compound  system  functional  remark  C_Q(¹⁷O) [MHz]
InGaZnO4 in a low-density amorphous state at 5.53 g/cm³  O atom (bonded to 2 Ga and 1 Zn; to 1 Ga and 3 Zn without the defect; 1.74 Å from the defect) at an O vacancy (charge +2; the missing O was bonded to 1 In, 1 Ga and 1 Zn; nearest metals Ga at 2.0 Å, Zn at 2.1 Å, In at 2.3 Å, Ga at 2.6 Å and Ga at 3.3 Å)  LAK on r2SCAN geometries  such values missed their lab check; a learned potential made the glass; includes a lasting rearrangement of the glass  4.86